r²SCAN gives Ba4Mg(CN2)4F2 [P21/c] an elastic constant (C11) of 91.8 GPa, an elastic constant (C12) of 48.2 GPa, an elastic constant (C13) of 51.1 GPa, an elastic constant (C22) of 94.0 GPa, an elastic constant (C23) of 69.2 GPa and an elastic constant (C33) of 90.6 GPa.
r²SCAN predicts that Sb₂ScTi₃ [I4mm, No. 107] has a reflectance (450 nm) of 40 %, a reflectance (550 nm) of 43 %, a reflectance (633 nm) of 48 % and a reflectance (650 nm) of 49 %.
r2SCAN+U predicts that CoLiO₉P₃ [P2₁2₁2₁, No. 19] has an electron density of states mass of 17 m_e, an effective density of conduction states at 300 K of 1.8e+21 per cm³, a distance to the next conduction band of its spin of 0.00 eV, a distance to the conduction bottom of the other spin of 1.43 eV, a hole mass of 7.0 m_e and a hole density of states mass of 3.5 m_e.
r2SCAN+U gives Br₂CeCl₄U [Pm, No. 6] a largest spin moment within a sphere of 2.77 μB.
r²SCAN gives TiRuRhIr [Pmmm] a bulk modulus of 280 GPa.
r²SCAN gives AuPtY₂ [Amm2, No. 38] a nearest neighbours (Y–Pt) of 2.91 Å, a nearest neighbours (Pt–Au) of 2.94 Å and a nearest neighbours (Y–Au) of 2.94 Å.
r2SCAN+U gives Ca₂Fe₃O₂₄P₆Sb [R3, No. 146] a nearest neighbours (P–O) of 1.51 Å, a nearest neighbours (Fe–O) of 1.93 Å, a nearest neighbours (Sb–O) of 1.94 Å and a nearest neighbours (Ca–O) of 2.32 Å.
r²SCAN predicts that AlBaIn₄Mg₂ [R3̄m, No. 166] has a theoretical band gap of 0.00 eV.
r²SCAN gives B₄RuSc [Pbam, No. 55] an absorption of a small sphere in water (400 to 700 nm) of 11 μm²/μm³ and an absorption of a small sphere in water (700 to 1350 nm) of 5.6 μm²/μm³.
r²SCAN gives La₃PdRu₂ [P4/mmm, No. 123] a mean interband ε2 from 800 to 2500 nm of 37.
r2SCAN+rVV10 gives Hf₂K₂MnTe₆ [C2/m, No. 12] a mean spins with what they induce (Mn) of 5 μB.
r²SCAN predicts that SSc₂ [P6₃mc, No. 186] has a formation energy of -1.38 eV/atom.
r2SCAN+rVV10 gives CrTa4Te4 [Pbam] a mean Bader basin volume (Cr) of 12.8 Å³, a mean Bader basin volume (Ta) of 16.1 Å³ and a mean Bader basin volume (Te) of 39.7 Å³.
r²SCAN gives B₆Hf₅ [Cmmm, No. 65] a mean Bader charge (Hf) of 1.41 e and a mean Bader charge (B) of -1.17 e.
HSE gives Cu4FeGe2S7 [C2] a theoretical band gap of 1.85 eV.
r²SCAN gives FeNi₉Ti₂ [P4/mmm, No. 123] a volume of 11.2 Å³/atom.